PET-MAD-S 1.6 (machine-learned potential) gives CsY2TlTe4 (P-6m2, hexagonal) an elastic modulus C44 of 17.16 GPa, a νH of 0.256, a polycrystalline longitudinal elastic wave velocity vl of 3.033 km s⁻¹, an isotropic aggregate VS of 1.736 km s⁻¹ and a Debye temperature from elastic constants of 171.9 K.

PET-OMat-S (machine-learned potential) predicts that Ni3Co4Ga (P4/mmm, tetragonal) has an elastic modulus C44 of 109.3 GPa, a νH of 0.323, a polycrystalline longitudinal elastic wave velocity vl of 5.513 km s⁻¹, an isotropic aggregate VS of 2.817 km s⁻¹ and a Debye temperature from elastic constants of 419.8 K.